Task: estimate the r2SCAN molecular dynamics result for the recoil ejection of Br from the surface of amorphous HfO2 (6.7 OH per nm²) after substitution of Br for OH at 0.8 per nm² (kick along the outward normal to the Br atom, which has 1 Br-Hf bond to the surface and is outermost, 1.19 nm² cell at 0 K, one trajectory after a recoil of 5.808 eV) (remark: a learned potential made the glass).
Answer: kinetic energy of the Br along the normal (at 14.8 fs) 5.29 eV, kinetic energy of the Br along the normal (at 28.3 fs) 4.58 eV, kinetic energy of the Br along the normal (at 44.8 fs) 3.86 eV, kinetic energy of the Br along the normal (at 61.3 fs) 3.29 eV and kinetic energy of the Br along the normal (at 79.3 fs) 2.81 eV